DFT results

Calculations on Ca6ZrO8 [Fm-3m] with r2SCAN, Reuss's bound at 300 K yield a r2SCAN Reuss-averaged bulk modulus at room temperature of 102.8 GPa.
Calculations on a (40-1)-oriented surface of HfVO4 [C2/m] with r2SCAN yield an E_surf of 1.0 J/m2.
With r2SCAN, we obtain for Cu8Ti15SbO40 [P1] a bulk modulus of 167 GPa.
Calculations on SrB2S4 [R-3] with r2SCAN yield a computed band gap Eg of 3.4 eV.